First-principles data

selenium monosulfide (P212121), Cl-for-Se substitution (site 2 of 2), 1 in every 16 substituted | rVV10 | substitution energy 0.1 eV
Hf3Zr2Se7Te3 (P3m1), S-for-Se substitution (site 6 of 7), 1 in every 21 substituted | rVV10 | substitution energy -0.6 eV
Sr5Ga2Al3Sn (P-6m2), Pb substituting for Ga, 1 in 6 | LDA (remark: doubtful: it includes the strain energy of another functional's geometry) | substitution energy 0.0 eV
Cu7In (Fm-3m), Mn substituting for Cu (next to 10 Cu and 2 In), 1 in 28 | r²SCAN | substitution energy 0.0 eV
Sc3RhGa3Si2 (P31m), Mg-for-Sc substitution, 1 in every 9 substituted | r2SCAN+D3(BJ)-ATM | substitution energy 1.5 eV
Hf4S3Se4Te (P3m1), Lu substituting for Hf (site 2 of 4), 1 in 12 | HSE06+D3(BJ) | substitution energy 0.2 eV
La5Rh2Bi (Fmmm), Sb-for-Bi substitution, 1 in every 4 substituted | r²SCAN | substitution energy -0.5 eV
ordered In0.5Ga0.5Se (Pmma), Cd-for-In substitution, 1 in every 8 substituted | PBEsol+D3(BJ) (remark: doubtful: it includes the strain energy of another functional's geometry) | substitution energy 0.7 eV
orthorhombic barium titanate, Cr-for-Ti substitution, 1 in every 8 substituted | PBEsol | substitution energy 4.2 eV
HfZr3S4Se4 (P3), Sb-for-S substitution (next to 1 Hf and 2 Zr), 1 in every 12 substituted | MACE-MPA-0+D3(BJ) (machine-learned potential) | substitution energy 2.5 eV
Ga7As5Sb2 (Cm), Si substituting for Sb (site 1 of 2), 1 in 6 | PBEsol | substitution energy 0.4 eV
TmRe2 (P63/mmc), Mn-for-Re substitution (6-fold site), 1 in every 24 substituted | PET-OMat-S (machine-learned potential) | substitution energy 0.4 eV
NaCl-type cadmium sulfide, Ru-for-Cd substitution, 1 in every 27 substituted | optB88-vdW (remark: doubtful: it includes the strain energy of another functional's geometry) | substitution energy 1.2 eV
anti-ThCr2Si2-type La2BiO2, Li-for-Bi substitution, 1 in every 5 substituted | vdW-DF-cx (remark: doubtful: it includes the strain energy of another functional's geometry) | substitution energy 1.5 eV
MgVI4 (R-3m), Sr-for-Mg substitution, 1 in every 4 substituted | HSE06+D3(BJ) (remark: doubtful: it includes the strain energy of another functional's geometry) | substitution energy -1.5 eV
TiAg3Zn12 (P4/mmm), In-for-Ag substitution (site 1 of 2), 1 in every 6 substituted | SG4 (remark: doubtful: it includes the strain energy of another functional's geometry) | substitution energy 0.9 eV